DFT results

Formula  Symmetry  Case  Method  Result  experimental value
ZrN  Fm-3m  on the lattice of TiN  PBEsol  density of states within about 0.2 eV of the Fermi energy 0.255 states/eV per atom; mean carrier speed at the Fermi energy 12.35 10⁵ m/s; G_VRH 258.2 GPa; VRH-averaged elastic modulus E 686.8 GPa; second-order elastic constant C11 1521 GPa; second-order elastic constant C12 249.7 GPa  unstrained ZrN (NaCl type, Fm-3m): shear modulus = 159 GPa; unstrained ZrN (fcc, Fm-3m): Young's modulus = 510 GPa
Sn2GeSTe2  P3m1  -  PBEsol  average volume per atom 26.9 A^3/atom  -
PbTiO2Se  P4/mmm  -  vdW-DF-cx  bulk modulus B_0 116 GPa  -
Ga3PAs2  P3m1  -  PBEsol  second-order elastic constant C13 34.82 GPa; second-order elastic constant C33 154.2 GPa; second-order elastic constant C44 41.00 GPa; VRH Poisson's ratio 0.241; hardness (Vickers, empirical estimate) 7.001 GPa; longitudinal wave velocity of the polycrystalline aggregate 5.237 km s⁻¹  -